Simulation summary

| Formula | Space group | Functional | Average volume per atom [Å^3/atom] |
|---|---|---|---|
| Mg4Cd2SSe2Te3 | Cm, monoclinic | PET-OMAD-S (machine-learned potential) | 29.4 |